Calculated properties

We ran r2SCAN+rVV10 on Y4AuTe2Se [P2/m] and found that its imaginary part of the interband dielectric function at 3 eV is 5.8 and its imaginary part of the interband dielectric function at 5 eV is 7.7.
When Zr3PtAu2Al3 [P-62m] is calculated with r²SCAN, the imaginary part of the interband dielectric function at 3 eV is 11 and the imaginary part of the interband dielectric function at 5 eV is 10.
When BaSr2Ga2Si2 [Immm] is calculated with r²SCAN, the imaginary part of the interband dielectric function at 3 eV is 12 and the imaginary part of the interband dielectric function at 5 eV is 7.1.
We ran r²SCAN on MgRh6In5 [Cmmm] and found that its imaginary part of the interband dielectric function at 0.5 eV is 17, its imaginary part of the interband dielectric function at 0.75 eV is 24, its imaginary part of the interband dielectric function at 1 eV is 24, its imaginary part of the interband dielectric function at 1.25 eV is 22, its imaginary part of the interband dielectric function at 1.5 eV is 19 and its imaginary part of the interband dielectric function at 2 eV is 18.
When SrZn2Al3 [P6/mmm] is calculated with r²SCAN, the imaginary part of the interband dielectric function at 3 eV is 14 and the imaginary part of the interband dielectric function at 5 eV is 3.4.
When ScTiAl6 [P4/mmm] is calculated with r²SCAN, the imaginary part of the interband dielectric function at 3 eV is 18 and the imaginary part of the interband dielectric function at 5 eV is 14.
We ran r²SCAN on ReBe22 [Fd-3m] and found that its imaginary part of the interband dielectric function at 3 eV is 17 and its imaginary part of the interband dielectric function at 5 eV is 11.
When Y3Mg3Cu2Au [P-62m] is calculated with r²SCAN, the imaginary part of the interband dielectric function at 3 eV is 8.6 and the imaginary part of the interband dielectric function at 5 eV is 5.7.
We ran r²SCAN on LaSc3Ag4 [P4/mmm] and found that its imaginary part of the interband dielectric function at 3 eV is 9.3 and its imaginary part of the interband dielectric function at 5 eV is 5.5.
When Mg2VRh3 [P4/mmm] is calculated with r²SCAN, the imaginary part of the interband dielectric function at 0.5 eV is 66, the imaginary part of the interband dielectric function at 0.75 eV is 50, the imaginary part of the interband dielectric function at 1 eV is 50, the imaginary part of the interband dielectric function at 1.25 eV is 36, the imaginary part of the interband dielectric function at 1.5 eV is 29 and the imaginary part of the interband dielectric function at 2 eV is 25.
When Sr2Ca3Pd2 [C2/m] is calculated with r²SCAN, the imaginary part of the interband dielectric function at 0.5 eV is 77, the imaginary part of the interband dielectric function at 0.75 eV is 46, the imaginary part of the interband dielectric function at 1 eV is 35, the imaginary part of the interband dielectric function at 1.25 eV is 24, the imaginary part of the interband dielectric function at 1.5 eV is 16 and the imaginary part of the interband dielectric function at 2 eV is 7.3.
When TiAl [Pmma] is calculated with r²SCAN, the imaginary part of the interband dielectric function at 3 eV is 17 and the imaginary part of the interband dielectric function at 5 eV is 10.